Calculated properties

| Crystal | Symmetry | System | Method | Result |
|---|---|---|---|---|
| tetragonal PbTiO3 | P4mm | Ru substituting for Pb, 1 in 8 | r2SCAN | ΔE_sub 3.09 eV |
| AlGaB2P4 | Cm | (010) face, 7.0 Å film | r2SCAN | EA 4.71 eV |